{"formula": "monoclinic HfO2", "sg": "P2_1/c", "case": "H_i–Zr_Hf center, charge 0, spin 1/2, about C1 symmetry, nucleus: Hf with 7 O at 2.06 to 2.25 Å, 3.23 Å from the atom with the most spin", "xc": "HSE06", "remark": "hardly checked against measurements for such a metal; this charge is never the stable one; the isotropic part lacks core polarization", "A_iso(¹⁷⁷Hf) [MHz]": -11.7, "axial part (A∥ − A_iso)/2 of the ¹⁷⁷Hf hyperfine tensor [MHz]": 3.12}